First-principles data

clean Si(111)-2×2 with adatoms, band of the Si-Si stretch of SiH2 bonded to C and Si (mixed with the motion of the slab's own bonds; one mode per cell) at the reacting site after the step SiH3CH3(g) → SiH2CH3* + H* (at an adatom and the nearest rest atom (bare Si and bare Si)), 1.5 nm² surface cell; r2SCAN+rVV10 (remark: the product may have lower forms); avg. bond length (stretching bonds): 2.353 Å; bond-projected interatomic force constant in Cartesian coordinates: 8.5 eV/Å²; weight of the assigned motion in the band: 71 %
α-cristobalite SiO₂(101) surface with 4.9 single silanol groups per nm², band of the O-H stretch of OH bonded to Si (3 modes per cell) at the reacting site after the step Hf-O-H* + ZrCl4 → Hf-O-ZrCl3* + HCl (earlier: HfCl4 binds at O-H and loses Cl as HCl, then H2O replaces the grafted group's Cl with OH, releasing HCl (three times)), 1.6 nm² surface cell; DFT (PBEsol) (remark: the product may have lower forms); avg. bond length (stretching bonds): 0.977 Å